Calculated properties

Q: What does DFT-r2SCAN give for Sb on La's site in hexagonal La2O3 (P-3m1)?
A: The nearest-neighbour Sb–O distance, charge state +2 is 2.01 angstrom, the Sb displacement from the ideal lattice site, charge state +2 is 0.23 angstrom, the nearest-neighbour Sb–O distance, charge state 0 is 2.06 angstrom and the Sb displacement from the ideal lattice site, charge state 0 is 0.20 angstrom.

Task: estimate the r²SCAN with half a core hole result for an O atom (neighbours In at 2.06 Å (which has 5 O), In at 2.10 Å (5 O), In at 2.13 Å (5 O); 2.61 Å from the defect) at an O vacancy (charge 0; the missing O was bonded to 2 In and 2 Ga; nearest metals Ga at 1.5 Å, Ga at 1.7 Å, In at 2.3 Å, In at 2.4 Å and Ga at 3.4 Å) in amorphous In-Ga-Zn oxide (In:Ga:Zn = 4:1:1) (remark: such values missed their lab check; a learned potential made the glass; the structure isn't a minimum in HSE06).
Answer: defect-induced shift of the same atom's O K-edge onset -0.27 eV and defect-induced shift of the same atom's O K-edge absorption centroid -0.18 eV